Simulation summary

Q: What does rev-vdW-DF2 give for subsurface O_i in NbSi$_2$(10$\bar{1}$2) (Si termination) (weakest-bound O at 4.9 atoms/nm² (5/cell), most stable site at 2.15–4.3 Å depth, others still adsorbed)?
A: The distance from O to the nearest Nb is 2.28 Å.